Simulation summary

## layered hexagonal (held flat) AlN with Zn on 12.5% of the cation sites and Mo on 4.17% of the cation sites, stress-free, one quasi-random Al40Zn6Mo2N48 cell
r2SCAN results
remark: the same calculation in HSE06 missed its lab check; a structure has almost no gap, so the k-mesh may be too coarse
calculated E<sub>g</sub> (counting any defect levels): 0.09 eV